DFT results

La2IrGe3 [P6/mmm], Cu substituting for Ir, 1 in 4 by DFT (PBEsol) → substitution energy 0.53 eV
rhombohedral ordered Ga0.875Al0.125P0.5As0.5 [R3m, no. 160], Cd dopant on a Ga site (site 2 of 7), dopant: Cd, 4.76% by DFT (r2SCAN) → lattice parameter a 3.935 Å, unit cell dimension c 77.53 Å, average distance from the dopant site to its 4 nearest neighbors 2.573 Å, relative change in volume per atom 0.770 %
Mg2PN3 [Cmc21], Y substituting for Mg, 1 in 16 by N12 (remark: doubtful: differences from other cells or methods may come from unequal k-meshes, smearings or other settings) → highest spin moment of any atom 0.380 μ_B
MgCd4S5 [Cm] by hybrid DFT (HSE06) → calculated largest Eg near the Fermi energy 2.383 eV, calculated energy gap between occupied and unoccupied states 2.383 eV
hexagonal Sc6Sb2P [P-62m, no. 189], neutral Sc interstitial, 27-atom simulation cell by vdW-DF3-opt1 → near-Fermi-level density of states (DOS, window half-width ≈ 0.4 eV) 1.003 states/eV per atom
SnLa2Se5, (100)-oriented slab, with a thickness of about 12 Å, orientation given in the ordered crystal's own axes by DFT (PBEsol) → lattice parameter a 4.201 Å, lattice constant b 11.69 Å, mean nearest-neighbour (NN) spacing 2.806 Å, thickness t measured between outermost atomic centres 11.17 Å
LiInSi2O6 [C2/c] by hybrid DFT (HSE06) → calculated bandgap energy 5.68 eV
CeO [Fm-3m], (001) surface, 9.8 Å film by DFT (PBEsol) → near-Fermi-level density of states (DOS, window half-width ≈ 0.2 eV) 2.377 states/eV per atom
trigonal RhIrBaO6 [P312, no. 149], neutral Rh interstitial, 27-atom simulation cell by DFT (PBEsol) (remark: doubtful: the average over energy may be far from the value at the Fermi level itself, and can even change the other way) → near-Fermi-level density of states (DOS, window half-width ≈ 0.4 eV) 0.581 states/eV per atom
TiIn3 [I4/mmm], neutral In-on-Ti antisite, 36-atom cell, Ti-rich by DFT (PBEsol) → E_f 1.75 eV
W3ZrS6Te2 [Imm2] by rVV10 → V/N 21.7 Å³ per atom
monoclinic ordered In0.5Ga0.5LuO3 [C2/m, no. 12] by DFT (r2SCAN) → V/N 11.3 Å³ per atom
monoclinic PbAl3Ca8Ba4 [Cm, no. 8] by hybrid DFT (HSE06) → calculated bandgap energy 0.00 eV
popovite (Cu5As2O10), neutral Cu-site vacancy (site 3 of 3), 34-atom simulation cell by DFT-LDA → calculated energy gap between occupied and unoccupied states 0.000 eV
Ta3Nb4Co6 [R-3m] by DFT (PBEsol) (remark: without LO-TO splitting) → maximum zone-center phonon frequency (no LO-TO splitting) 313 cm^-1
tetragonal Ni2PdPtFe2 [P4/mmm, no. 123], (1 1 0) surface, film thickness 11.1 Å by DFT (r2SCAN) → near-Fermi-level density of states (DOS, window half-width ≈ 0.2 eV) 0.826 states/eV per atom, highest spin moment of any atom 3.343 μ_B